First-principles data

Q: What does r²SCAN give for tetragonal La$_{2}$Zn$_{4}$Ge$_{3}$Si (P-4m2)?
A: The enthalpy of formation is -0.49 eV atom⁻¹.

Q: What does r2SCAN+rVV10 give for K3SrMg2Cl9 (P-3m1)?
A: The shortest Mg–Cl distance is 2.43 Å, the shortest Sr–Cl distance is 2.80 Å and the shortest K–Cl distance is 3.30 Å.

Q: What does r²SCAN give for Rb2Ca(CO3)2 (R-3m)?
A: The unsigned quadrupole coupling constant (QCC) of O is 7.72 MHz and the highest zero-field quadrupole resonance frequency of the O nuclei is 2.04 MHz.

Task: estimate the r2SCAN+rVV10 result for CsAuI2Br (I4/mmm).
Answer: valence-band separation E$_{v1}$ − E$_{v2}$ 0.47 eV

Task: estimate the HSE result for trigonal Nb$_{3}$Te$_{4}$Se$_{2}$ (P3m1).
Answer: theoretical band gap 0.00 eV

Task: estimate the r2SCAN+rVV10 result for Cs2CdPH (P21/m).
Answer: effective mass of holes in the b direction 1.4 m0, m* of holes at 6° from the c-axis 12 m0 and hole effective mass at 6° from the normal to the bc plane 13 m0

Q: What does r2SCAN+rVV10 give for Rb2LiNp2S6 (C2/m)?
A: The occupied S 3p band center relative to the valence band maximum is -2.07 eV.

Q: What does r²SCAN give for hexagonal BaPdCu (P-6m2)?
A: The interband part of Im ε(ω) at a photon energy of 0.5 eV is 2.5, the interband part of Im ε(ω) at a photon energy of 0.75 eV is 8.4, the interband part of Im ε(ω) at a photon energy of 1 eV is 12, the interband part of Im ε(ω) at a photon energy of 1.25 eV is 13, the interband part of Im ε(ω) at a photon energy of 1.5 eV is 11 and the interband part of Im ε(ω) at a photon energy of 2 eV is 12.

Q: What does r²SCAN give for cubic ZrCoZnAl (F-43m)?
A: The intensity reflection coefficient at 450 nm is 49 %, the intensity reflection coefficient at 550 nm is 51 %, the intensity reflection coefficient at 633 nm is 50 % and the intensity reflection coefficient at 650 nm is 50 %.

Q: What does r²SCAN give for orthorhombic Zn$_{3}$Al (Pmmm)?
A: The L* (CIELAB colour) is 91, the color coordinate a* is 7, the yellowness (b*) is -1 and the CIELAB chroma C* is 7.

Q: What does r²SCAN give for the 119Sn Mössbauer spectrum of SnP7 (P21/c)?
A: The Sn Mössbauer isomer shift with respect to CaSnO$_{3}$ or SnO$_{2}$ is 3.32 mm/s, the Sn quadrupole splitting is 1.26 mm/s, the electric field gradient V$_{zz}$ at Sn is -15.2 ×10²¹ V/m² and the Sn quadrupolar asymmetry parameter η$_{Q}$ is 0.14.

Task: estimate the r²SCAN result for LuAuSi (P-6m2).
Answer: interband part of Im ε(ω) at a photon energy of 0.5 eV 1.3, interband part of Im ε(ω) at a photon energy of 0.75 eV 2.9, interband part of Im ε(ω) at a photon energy of 1 eV 17, interband part of Im ε(ω) at a photon energy of 1.25 eV 43, interband part of Im ε(ω) at a photon energy of 1.5 eV 39 and interband part of Im ε(ω) at a photon energy of 2 eV 21

Task: estimate the r²SCAN result for monoclinic Tm$_{2}$OS$_{2}$ (P2$_{1}$/c).
Answer: m* of holes at 11° from the c-axis 0.53 m0, hole effective mass at 11° from the normal to the bc plane 2.3 m0 and effective mass of holes in the b direction 2.7 m0

Task: estimate the r²SCAN result for tetragonal ZrTi$_{2}$InC (P4/mmm).
Answer: magnetization M 0.21 μ_B/atom

Task: estimate the r²SCAN result for orthorhombic Ta$_{2}$Ni$_{2}$Ga (Cmmm) (remark: metallic, and in good metals electrons carry most of the heat).
Answer: Wiedemann–Franz estimate of the electron thermal conductivity in PBEsol at 300 K 31 W/(m K), Pugh's ductility index (B/G) 2.72, longitudinal speed of sound 4.85 km s⁻¹, sound velocity v$_{T}$ (shear mode) 2.41 km s⁻¹, mean sound speed 2.71 km s⁻¹, T$_{D}$ 334 K and minimum lattice thermal conductivity 0.92 W/(m K)

Q: What does r2SCAN+rVV10 give for monoclinic C$_{14}$H$_{14}$N$_{4}$O$_{4}$Zn (Cc)?
A: The Zn 3d electron count per atom (filled states) is 9.9, the occupied Zn 3d band center relative to the valence band maximum is -4.69 eV, the C 2p electron count per atom (filled states) is 2.7, the occupied C 2p band center relative to the valence band maximum is -5.27 eV, the O 2p electron count per atom (filled states) is 4.8 and the occupied O 2p band center relative to the valence band maximum is -3.28 eV.

Task: estimate the r²SCAN result for Sc6AsP2Se3 (C2/m).
Answer: DOS at the Fermi level 0.38 per eV per atom

Task: estimate the r2SCAN+rVV10 result for rhombohedral BiK2RbCl6 (No. 146).
Answer: shortest Bi–Cl distance 2.70 Å, shortest K–Cl distance 3.06 Å and shortest Rb–Cl distance 3.16 Å

Task: estimate the r²SCAN result for orthorhombic La$_{3}$Cu$_{2}$Sn$_{7}$ (Cmmm).
Answer: intensity reflection coefficient at 450 nm 56 %, intensity reflection coefficient at 550 nm 57 %, intensity reflection coefficient at 633 nm 60 % and intensity reflection coefficient at 650 nm 60 %

Q: What does r²SCAN give for orthorhombic PrNiGe$_{2}$ (Cmcm)?
A: The interband part of Im ε(ω) at a photon energy of 0.5 eV is 44, the interband part of Im ε(ω) at a photon energy of 0.75 eV is 25, the interband part of Im ε(ω) at a photon energy of 1 eV is 19, the interband part of Im ε(ω) at a photon energy of 1.25 eV is 20, the interband part of Im ε(ω) at a photon energy of 1.5 eV is 20 and the interband part of Im ε(ω) at a photon energy of 2 eV is 16.

Q: What does r²SCAN give for tetragonal TaRh$_{9}$Sn$_{2}$ (P4/mmm)?
A: The Sn 5p electron count per atom (filled states) is 2.5 and the occupied Sn 5p band center relative to the Fermi level is -4.27 eV.

Q: What does r²SCAN give for Cu2InSi (P21/m)?
A: The unscreened plasma energy of the conduction electrons is 6.45 eV, the lowest unscreened intraband plasma energy over electric-field directions is 6.02 eV, the lowest plasmon energy is 14.02 eV, the negative of the ratio of the real to the imaginary part of the permittivity at 633 nm is 0.48, the solar-weighted absorptance of an optically thick sample is 29 % and the daylight transmission at 10 nm thickness is 16 %.

Task: estimate the r²SCAN result for orthorhombic Ag$_{3}$Ga$_{2}$Sn (Cmcm).
Answer: electric field gradient V$_{zz}$ at Ga -6.64 ×10²¹ V/m², Ga quadrupolar asymmetry parameter η$_{Q}$ 0.47, unsigned quadrupole coupling constant (QCC) of Ga 27.5 MHz, highest zero-field quadrupole resonance frequency of the Ga nuclei 14.2 MHz, electric field gradient V$_{zz}$ at Sn -8.20 ×10²¹ V/m² and Sn quadrupolar asymmetry parameter η$_{Q}$ 0.45

Q: What does r2SCAN+U give for rhombohedral Ra$_{2}$La$_{2}$MnW$_{2}$O$_{12}$ (R-3m)?
A: The magnetization M is 0.00 μ_B/atom.